Task: estimate the r²SCAN result for Cd3MnTe4 (Pmm2).
Answer: largest atomic magnetic moment 4.40 μB, saturation magnetic polarisation Js 0.00 T and energetic preference for ferromagnetism over the lowest-lying alternative ordering -25 meV per magnetic atom

Q: What does HSE06 give for triclinic Sc11Nb3O24 (P1)?
A: The calculated band gap Eg is 4.92 eV.

Q: What does r²SCAN give for tetragonal GaAlSb2 (P-4m2)?
A: The volume per atom is 29.2 Å3/atom.

Task: estimate the r²SCAN result for the (10-2) surface plane of monoclinic InNb3O9 (P21).
Answer: VBM depth below vacuum 7.29 eV

Task: estimate the r²SCAN result for tetragonal Sc2OsPb (P4/mmm).
Answer: volume per atom 20.8 Å3/atom

Q: What does r²SCAN give for zircon-type YAsO4 (I41/amd)?
A: The a-axis lattice thermal conductivity at 300 K (r2SCAN, phonon BTE) is 11.11 W/(m·K), the r2SCAN lattice thermal conductivity κL in the b direction at 300 K from the phonon Boltzmann equation is 11.11 W/(m·K), the r2SCAN BTE lattice thermal conductivity along c at 300 K is 17.98 W/(m·K), the MFP below which phonons contribute 50% of κ_lat at 300 K (r²SCAN, BTE) is 36.9 nm, the lattice contribution to the thermal conductivity at 300 K (directional average, single isotope per element, r2SCAN + BTE) is 13.41 W/(m·K) and the 4-phonon to total scattering rate ratio for heat-carrying modes (phonon BTE, r2SCAN, 300 K) is 5.6 %.

Q: What does r²SCAN give for LiPN2 (I-42d)?
A: The high-frequency dielectric constant ε∞ (r2SCAN) is 3.99.

Task: estimate the r²SCAN result for alpha-Ga2O3 (R-3c).
Answer: a-axis lattice thermal conductivity at 300 K (r2SCAN, phonon BTE) 14.13 W/(m·K), r2SCAN lattice thermal conductivity κL in the b direction at 300 K from the phonon Boltzmann equation 14.13 W/(m·K), r2SCAN BTE lattice thermal conductivity along c at 300 K 16.86 W/(m·K), MFP below which phonons contribute 50% of κ_lat at 300 K (r²SCAN, BTE) 56.7 nm, lattice contribution to the thermal conductivity at 300 K (directional average, single isotope per element, r2SCAN + BTE) 15.16 W/(m·K) and 4-phonon to total scattering rate ratio for heat-carrying modes (phonon BTE, r2SCAN, 300 K) 5.1 %
Measurements on Ga2O3 (β, C2/m) find a thermal conductivity of 21 W/(m K).